* MgAlScCd (space group No. 139): r2SCAN-L (remark: doubtful: the cell and its end members may not have kept one structure) energy of mixing from Mg2ScCd and Al2ScCd in the I4/mmm structure 29.05 meV/atom